{"compound": "an O vacancy with added F near the interface of amorphous La2O3 on amorphous SiO2", "system": "6.1 Å into the amorphous La2O3 from interface 1", "method": "DFT-r2SCAN", "remark": "one site in one model; a nearby site is lower; a lower state of another sort isn't counted; a lower structure may be missing; not checked against measurements", "binding energy (positive if bound) relative to interstitial F 5.2 Å into the amorphous La2O3 (Fermi level at the VBM of amorphous La2O3) [eV]": 2.25}